Computed values

We ran r2SCAN+rVV10 on rutile TiO2 ((111) film clamped to the lattice of RhO2, space group C2/m) (remark: not checked against measurements; its symmetry isn't settled) and found that its mean bond length of Ti is 1.943 Å, its shortest bond of Ti is 1.885 Å, its effective coordination number of Ti is 5.9, its largest displacement of Ti from its ideal site is 0.13 Å and its largest displacement of O from its ideal site is 0.02 Å.
When CH3CHC(O)CHCHCHCH on the (111) surface of iridium is calculated with r2SCAN+rVV10//rev-vdW-DF2 (remark: the same calculation in rev-vdW-DF2 missed its lab check), the formation energy (against CH4(g), H2O(g) and H2(g)) is 5.84 eV.
We ran LAK ΔSCF on r2SCAN geometries on an O atom (neighbours In at 2.01 Å (which has 4 O), In at 2.07 Å (6 O), In at 2.14 Å (5 O)) in amorphous In-Zn mixed oxide with a molar In-to-Zn ratio of 2:1 (defect-free, quenched sample 2) (remark: not checked against measurements; a learned potential made the glass) and found that its core-level O 1s binding-energy shift (relative to its element's mean in the defect-free film) is -0.01 eV.
We ran ωB97M-V//ωB97X-D3(BJ) on the gas-phase ion-pair formation e⁻ + HfCl(NMe2)2 → HfCl(NMe2)⁺ + NMe2⁻ + e⁻ (remark: not checked against measurements) and found that its thermochemical threshold energy at 0 K is 9.97 eV.
We ran r2SCAN on HSE06 geometries on the carbon-vacancy pair (C_Si–V_Si) in 4H-carborundum [No. 186] (4H polytype, charge -2, spin 1, on the hexagonal site of Si and the quasi-cubic site of Si, about C1 symmetry, nucleus: C with 3 Si at 1.80 to 1.81 Å, 3.39 Å from the atom with the most spin) (remark: in a test radical the isotropic part was over 25% off the all-electron value) and found that its isotropic ¹³C hyperfine coupling a is 43.0 MHz and its axial ¹³C hyperfine coupling b (A∥ = a + 2b) is 14.6 MHz.
We ran r2SCAN+rVV10//rev-vdW-DF2 on the reaction cyclo[CH(SiCl)CHCHCHCH]* → (Cp)* + SiCl* on Ni/Si-terminated NiSi(010) (axes b < a < c) (remark: not checked against measurements) and found that its reaction energy (each species adsorbed separately) is -0.31 eV.
When the gas-phase reaction [ZnH2]2 → 2 ZnH2 is calculated with CCSD(T)//PBE0-D3(BJ) (remark: not checked against measurements), the dissociation enthalpy at 298 K is 57.4 kJ/mol.
We ran PBE0-D3(BJ)/SMD//B3LYP-D4 on the GeH(SiH3)(OH)-SiH3 + HO2⁻ reaction in aqueous solution (Ge–Si bond oxidation, SiGe cluster model) (3 further explicit waters, etchant at 1 mol/L, multistep oxidation) (remark: this method missed its lab check; the change with temperature is unreliable; ωB97M-V's barriers for Ge and SiGe are far above those from measured etch rates) and found that its log10 of the Eyring rate per bond in s⁻¹ (80 °C, 1 mol/L of etchant) is 7.1.
We ran r²SCAN on an In atom (bonded to 6 O; 3.47 Å from the defect) at an O vacancy holding one H (charge +1; as H on metal; the missing O was bonded to 2 Ga and 1 Zn; nearest metals Ga at 1.7 Å, Zn at 1.9 Å, Ga at 2.1 Å, Ga at 2.9 Å and In at 3.5 Å) in amorphous indium gallium zinc oxide with an atomic ratio of In:Ga:Zn = 1:3:2 (remark: not checked against measurements; a learned potential made the glass; without the cell's charged background, about 0.2 eV higher per unit of positive charge; with the core hole its sign may differ) and found that its initial-state In 1s binding-energy shift (relative to its element's mean in the defect-free film) is -0.78 eV and its initial-state In 1s binding-energy shift (relative to the same atom without the defect) is -0.18 eV.
We ran r2SCAN+rVV10 on the etch step (*O)SiF3 + H2O(g) → *OH + SiF3(OH)(g) (H2O breaking the last Si-O back bond; once the site has reacted with 1 HF) on amorphous SiO2 with an areal fluorine density of 4.1 atoms/nm² (at the Si that starts bonded to F at 1.56, F at 1.57, F at 1.57 and O at 1.61 Å, whose 1.61 Å bond breaks, 1.45 nm² cell) (remark: one edge is a state of the slab's back; one patch of a glass that a learned potential made; one site of one small amorphous model; the surface is metastable, as it has a lower form) and found that its lowest unoccupied level of the slab (after the step, with any gaseous product gone, relative to vacuum) is -1.95 eV.
When the reaction Ti(HCOO)2* + HCOOH(g) → Ti(HCOO)3* + H* (on O) at a top Ti atom (originally bonded to 5 O) on clean anatase TiO2 (101) slab (1.55 nm² cell) is calculated with ωB97M-V//r2SCAN+rVV10 (remark: not checked against measurements; a state may be metastable), the reaction energy of the ligand's uptake is -0.81 eV.
When the reaction Mo(NtBu)2(NMe2)2 → Mo(NtBu)(NMe2)2* + NtBu* (Mo(NtBu)2(NMe2)2 = bis(tert-butylimido)bis(dimethylamido)molybdenum) at a full inhibitor layer of pyridine (bound by pyridine → C5H4N* + ½ H2; 4.7 per nm²) on clean W(110) surface (1.48 nm² cell, gas at 10 Pa) is calculated with transition-state theory on rev-vdW-DF2//r2SCAN+rVV10 (remark: not checked against measurements; a surface atom is drawn up, over an unknown barrier; from a constrained structure, not a true saddle; with estimated vibrations), the log10 of the rate constant of the reaction from the adsorbed state in s⁻¹ (250 °C) is -49.3.
When the reaction Ru(acac)* + H* → Ru* + Hacac* on Ru(10-11) (Hacac: acetylacetone (enol), acac: acetylacetonate) is calculated with RPBE//rev-vdW-DF2 (remark: this method puts whole depositions too far uphill; close to its periodic image, so may depend on the cell's size), the reaction energy (each species adsorbed separately) is 0.64 eV.
When an In atom (neighbours O at 2.15, 2.19, 2.21, 2.22, 2.36 and 2.40 Å; nearest metal In at 3.22 Å; 3.24 Å from the defect) at interstitial H (charge 0; as H on metal; nearest metals Zn at 1.7 Å, Zn at 1.9 Å, Zn at 2.5 Å, Zn at 3.1 Å and Zn at 3.1 Å) in amorphous In-Zn mixed oxide with a molar In-to-Zn ratio of 1:1 is calculated with r²SCAN (remark: a learned potential made the glass; the structure isn't a minimum in HSE06; this form is never the stable one in HSE06), the net s spin on the atom (in its PAW sphere) is -0.001 electrons, the net p spin on the atom (in its PAW sphere) is -0.001 electrons and the net d spin on the atom (in its PAW sphere) is 0.000 electrons.
We ran rev-vdW-DF2 on an adlayer of BH on Ni(111) (0.85 nm² cell) and found that its work function (18.9 per nm²) is 5.16 eV, its mean Bader charge per adsorbate (18.9 per nm²) is 0.05 e, its work function (21.2 per nm²) is 4.66 eV and its mean Bader charge per adsorbate (21.2 per nm²) is 0.02 e.
We ran HSE06 on a Ga vacancy containing 3 extra H near the interface of an amorphous Al2O3 film on amorphous InGa3Zn2O8 (2.2 Å into the amorphous InGa3Zn2O8 from interface 1) (remark: one site in one model) and found that its net spin moment (charge state +2) is 0.00 μB.